chromium disilicide in I4/mmm, (110) slab, 10.8 Å film; SevenNet-l3i5 (machine-learned potential); surface energy: 1.6 J/m2